Calculated properties

When CoCuSn₂ (space group Pmn2₁, orthorhombic) is calculated with PET-OMat-S (machine-learned potential), the lowest zone-center optical phonon frequency (negative if imaginary) is 65.19 cm-1. We ran GW (G0W0@PBE) on matlockite-type BaFCl (space group P4/nmm, tetragonal) and found that its calculated min. direct gap is 8.199 eV. When HfTi₂C₃ (space group C2/m, monoclinic) (+1% [100] uniaxial strain) is calculated with PBE, the a is 10.53 Å, the lattice constant b is 3.147 Å, the c is 8.910 Å, the ρ is 7.728 g/cm3, the ⟨d_NN⟩ is 2.191 Å and the shortest bond length from Ti to its first coordination sphere is 2.150 Å. We ran PET-MAD-S 1.6 (machine-learned potential) on kappa-alumina (applied [001]–[010] shear of +3%) and found that its elastic strain energy is 2.887 meV/atom and its tangential stress is 3.367 GPa.